Computed values

At the TM level, Au4SiGeO6 [#1] (remark: doubtful: it includes the strain energy of another functional's geometry) shows an enthalpy of mixing ΔH_mix from the Cc end members Au2GeO3 and Au2SiO3 of 2.685 meV per atom.